formula & space group & functional & remark & result \\
\hline
LiCa$_{2}$PSe & P4/mmm, tetragonal & DFT (LDA) & - & hole conductivity effective mass (directional harmonic mean) 0.283 m₀ \\
Rb$_{2}$PoCl$_{6}$ & Fm-3m, cubic & r²SCAN+SOC & - & hole conductivity effective mass (directional harmonic mean) 2.151 m₀ \\
MgPb$_{2}$S$_{2}$Se & Immm, orthorhombic & DFT-PBEsol & - & hole conductivity effective mass (directional harmonic mean) 0.226 m₀ \\
Al$_{6}$PAs$_{3}$Sb$_{2}$ & P-4m2, tetragonal & DFT (LDA) & - & hole conductivity effective mass (directional harmonic mean) 0.221 m₀ \\
CsKLi$_{2}$Te$_{2}$ & P4mm, tetragonal & TASK & - & hole conductivity effective mass (directional harmonic mean) 0.935 m₀ \\
Po3Se4S2 & P1 & HSE06+D3(BJ) & - & hole conductivity effective mass (directional harmonic mean) 0.183 m₀; frequency of the highest optical mode at Γ in the computed cell 332.4 1/cm; ΔH$_{mix}$ relative to PoSe$_{2}$ (C2/m) and PoS$_{2}$ (C2/m) 8.495 meV atom⁻¹ \\
RbNa$_{2}$TeF & P4/mmm, tetragonal & HLE17 & - & hole conductivity effective mass (directional harmonic mean) 0.918 m₀ \\
Cd$_{2}$Sn$_{3}$O$_{8}$ & C2/m, monoclinic & vdW-DF3-opt2 & doubtful & hole conductivity effective mass (directional harmonic mean) 2.877 m₀ \\
Al$_{3}$NPAs & Imm2, orthorhombic & LDA (VWN) & doubtful & hole conductivity effective mass (directional harmonic mean) 0.314 m₀ \\
KBa$_{2}$BiO$_{5}$ & Immm, orthorhombic & DFT-r2SCAN & doubtful & hole conductivity effective mass (directional harmonic mean) 1.856 m₀ \\
BeAgVO$_{4}$ & I-4, tetragonal & DFT-HSE06 & doubtful & hole conductivity effective mass (directional harmonic mean) 2.252 m₀ \\
BaSrBeAs$_{2}$ & Cmc2$_{1}$, orthorhombic & HSE12s+SOC & doubtful: the gap is so narrow that the bands may be inverted & hole conductivity effective mass (directional harmonic mean) 0.304 m₀ \\
Pb$_{2}$ClF$_{5}$ & I4mm, tetragonal & HISS & - & hole conductivity effective mass (directional harmonic mean) 0.736 m₀ \\
Cs$_{2}$S$_{2}$O$_{5}$ & P1, triclinic & DFT (LDA) & doubtful & hole conductivity effective mass (directional harmonic mean) 6.364 m₀ \\
Ga$_{6}$PAs$_{4}$Sb & Pmm2, orthorhombic & DFT-PBEsol & doubtful: the gap is so narrow that the bands may be inverted & hole conductivity effective mass (directional harmonic mean) 0.065 m₀ \\
Rb$_{2}$KIrO$_{6}$ & Fm-3m, cubic & DFT (LDA) & doubtful & hole conductivity effective mass (directional harmonic mean) 3.517 m₀ \\
MgAl$_{2}$Te$_{4}$ & P-42m, tetragonal & rMGGAC & doubtful & hole conductivity effective mass (directional harmonic mean) 0.759 m₀ \\
Cs$_{3}$NbSeTe$_{3}$ & R3m, rhombohedral & DFT-PBEsol & - & hole conductivity effective mass (directional harmonic mean) 1.127 m₀; second-order elastic constant C$_{11}$ 14.03 GPa; second-order elastic constant C$_{12}$ 9.04 GPa; second-order elastic constant C$_{13}$ 8.68 GPa; second-order elastic constant C$_{33}$ 21.55 GPa \\
GaVO4 & I-4 & DFT (LDA) & doubtful & hole conductivity effective mass (directional harmonic mean) 4.396 m₀ \\
KBa$_{2}$O$_{6}$At & R-3, rhombohedral & DFT-r2SCAN & - & hole conductivity effective mass (directional harmonic mean) 2.267 m₀ \\
MgZnGe$_{2}$As$_{4}$ & Pc, monoclinic & SG4 & - & hole conductivity effective mass (directional harmonic mean) 0.114 m₀; ΔH$_{mix}$ relative to ZnGeAs$_{2}$ (Pna21) and MgGeAs$_{2}$ (Pna21) 7.925 meV atom⁻¹ \\
InPO2S2 & P1 & MS2 & - & hole conductivity effective mass (directional harmonic mean) 1.393 m₀ \\
Ga$_{3}$AlN$_{3}$P & R3m, rhombohedral & PBEsol+SOC & doubtful: the gap is so narrow that the bands may be inverted & hole conductivity effective mass (directional harmonic mean) 0.391 m₀ \\
Sr$_{4}$As$_{2}$BrI & R-3m, rhombohedral & DFT (LDA) & - & hole conductivity effective mass (directional harmonic mean) 0.517 m₀ \\
InGa$_{2}$Te$_{2}$Se & Cm, monoclinic & rVV10 & - & hole conductivity effective mass (directional harmonic mean) 0.339 m₀; G$_{Hill}$ 11.93 GPa; VRH Young's modulus 30.66 GPa; Poisson's ratio (Hill) 0.285 \\
KNaLiP & R3m & TASK & doubtful & hole conductivity effective mass (directional harmonic mean) 0.916 m₀ \\
MgCdSi$_{2}$P$_{4}$ & I-4, tetragonal & TASK & - & hole conductivity effective mass (directional harmonic mean) 0.395 m₀ \\
B$_{2}$Al$_{3}$P$_{2}$As$_{3}$ & R3m, rhombohedral & DFT (LDA) & - & hole conductivity effective mass (directional harmonic mean) 0.299 m₀ \\
LaHCl2 & R3m & r²SCAN+D3(BJ) & doubtful & hole conductivity effective mass (directional harmonic mean) 2.037 m₀ \\
CdAlSbSe & R3m, rhombohedral & PBEsol+D3(BJ) & - & hole conductivity effective mass (directional harmonic mean) 0.174 m₀ \\
ZrHf2O6 & Cm & DFT-r2SCAN & doubtful & hole conductivity effective mass (directional harmonic mean) 2.621 m₀ \\
NaGeAs & R3m, rhombohedral & DFT-PBEsol & doubtful: the gap is so narrow that the bands may be inverted & hole conductivity effective mass (directional harmonic mean) 0.361 m₀ \\